1. monoclinic hafnium oxide in P2<sub>1</sub>/c, No. 14, complex of Ba replacing Hf and Ta replacing Hf, charge -2, spin 1/2, about C1 symmetry, nucleus: Ta with 7 O at 1.94 to 2.35 Å, part of the defect and with the most spin: DD-PBE0 on HSE06 geometries (remark: transition-metal guests' couplings missed their lab check; the orbital term is left out, and may be large; the isotropic part lacks core polarization) axial ¹⁸¹Ta hyperfine coupling b (A∥ = a + 2b) -70.9 MHz